Calculations on an Al-for-Ge substitution (next to 2 Ge, 2 Pd and 4 Pt) in PdPt3Ge2Si2 [Pm, no. 6] (25% Al) with DFT (PBEsol) yield a density of states within about 0.4 eV of the Fermi energy of 0.243 states/eV per atom.

With r2SCAN meta-GGA, we obtain for a neutral W-on-Mo antisite defect (site 3 of 3) in Mo5W3N8 [Cm, no. 8] (32-atom cell) an average nearest-neighbor outward relaxation at the defect site of -0.015 Å and a max. displacement of host atoms of 0.021 Å.

With rev-vdW-DF2, we obtain for a freestanding sheet of MoWSe4 a VBM depth below vacuum of 5.4 eV.

With HSE06 hybrid DFT, we obtain for a neutral Si vacancy in β-Si3N4 [P63/m] (28-atom cell) a calculated width of the largest electronic gap close to E_F of 4.233 eV, a calculated highest occupied to lowest unoccupied eigenvalue gap of 0.000 eV, a total magnetic moment per cell of 2.001 μB and a largest local magnetic moment (spin contribution) of 0.777 μB. As measured, undoped Si3N4 (amorphous) has a band gap of 5.0 eV (298 K).

Calculations on a neutral native S interstitial in rock-salt lead sulphide (32-atom cell) with HSE06@PBE yield a calculated width of the largest electronic gap close to E_F of 0.813 eV and a calculated highest occupied to lowest unoccupied eigenvalue gap of 0.813 eV. Experimentally, undoped PbS (galena, Fm-3m) has a band gap of 0.4 eV.

Calculations on neutral Li in an interstitial position in VWS4 [P-6m2, no. 187] (24-atom cell) with r2SCAN meta-GGA (remark: doubtful: the cells may differ in a second way, such as a distortion that only some of them made, so their differences needn't come from the stated change) yield a density of states within about 0.4 eV of the Fermi energy of 0.185 states/eV per atom.

With DFT-LDA, we obtain for the (11-20) surface of PbSnS2 [R-3m] (4.2 Å film) (remark: doubtful: it includes the strain energy of another functional's geometry) a surface energy γ of 0.4 J/m^2.

With DFT (PBE), we obtain for a neutral Rh vacancy in RhAl3 [Pm-3m] (32-atom cell) a density of states within about 0.4 eV of the Fermi energy of 0.330 states/eV per atom.

With DFT (PBEsol), we obtain for Al5GaP3As3 [Cm] a formation energy of -0.5 eV atom⁻¹.

With r2SCAN+D3(BJ), we obtain for a Ga-for-Sn substitution in SnZrSe4 [P-3m1, no. 164] (1 in 4) a cell parameter a of 3.777 Å, a c-axis length of 12.27 Å, an average distance from the dopant site to its 6 nearest neighbors of 2.625 Å and an atomic volume change ΔΩ/Ω_0 of -2.495 %.

Calculations on BiSbSe3(010) surface [Cc, no. 9] (7.5 Å film) with DFT (PBEsol) yield a surface energy γ of 0.2 J/m^2.

Calculations on AlInPAs(010) surface [Pm, no. 6] (6.1 Å film) with PBE0@PBE yield a calculated min. direct gap of 1.791 eV.

With DFT (PBE), we obtain for a P-for-O substitution (next to 1 W) in MoWO6 [P4cc, no. 103] (1 in 24) (remark: doubtful: it includes the strain energy of another functional's geometry) a substitution energy E_sub of 5.4 eV.

With DFT (PBE), we obtain for LiSbS2 [P21/m] (remark: doubtful) a modulus of rigidity (Hill average) of 16.88 GPa, a polycrystalline Young's modulus (Hill) of 41.25 GPa, a Voigt-Reuss-Hill Poisson ratio ν_VRH of 0.222, an isotropic aggregate V_P of 3.597 km s⁻¹, an aggregate shear-wave velocity V_S of 2.151 km s⁻¹ and an elastic-constant Debye temperature T_D of 253.1 K.

Calculations on FeSeS [Pmn21, no. 31] with MACE-MPA-0 (machine-learned potential) yield a modulus of rigidity (Hill average) of 94.31 GPa, a polycrystalline Young's modulus (Hill) of 230.0 GPa, a Voigt-Reuss-Hill Poisson ratio ν_VRH of 0.220, an isotropic aggregate V_P of 6.486 km s⁻¹, an aggregate shear-wave velocity V_S of 3.888 km s⁻¹ and an elastic-constant Debye temperature T_D of 521.5 K.

With DFT (PBEsol), we obtain for a slab cut parallel to the (110) plane of RhMn (about 8 Å thick) a density of states within about 0.2 eV of the Fermi energy of 1.057 states/eV per atom, a spin polarisation in the vicinity of the Fermi level of 38.54 % and a largest local magnetic moment (spin contribution) of 3.705 μB.